According to one-shot HSE06 on r²SCAN+rVV10 orbitals and geometries, a free-standing (111) film of 5 cation layers cut from monoclinic (P21/c) HfO2 (with 1 × (3 O replaced by 2 N) on each face per 49 Å² cell) (remark: this method missed its lab check; the k-mesh can miss a band edge) has an ionisation energy from the bulk band edge (mean of both faces) of 7.38 eV. According to r²SCAN+rVV10, a free-standing Hf0.5Zr0.5O2 slab (parent phase: polar orthorhombic Pca21, orientation: (011), cation layers: 6) (polar axis c, Hf and Zr in alternate planes, with 1 × (OH⁻ added on the positive face and H⁺ added on the negative face) per 37 Å² cell) (remark: not checked against measurements; sensitive to the arrangement of H; the k-mesh can miss a band edge) has an ionization energy I at the face with positive polarization charge of 6.83 eV, an IE of the P⁻ face of 5.73 eV, a P+ surface electron affinity of 2.96 eV, an electron affinity of the negative polar surface of 1.85 eV and a calculated band-gap energy (counting any surface states) of 3.9 eV.